r2SCAN+rVV10 run on slab model of the orthorhombic Pbcn ZrO2 (001) surface (free-standing, 6 cation layers), reference cell for hkl: 5.0 × 5.6 × 5.2 Å, adsorbate loading per face: 1 H2O per 28 Å² (remark: not checked against measurements; the Pbcn crystal isn't quite a minimum; it may have no barrier to the lower form; only metastable) finished: surface stress f along the 5.03 Å cell axis (f > 0 for tension) = 0.74 N/m, τ⊥ (surface stress normal to the 5.03 Å cell edge, tension positive) = -2.22 N/m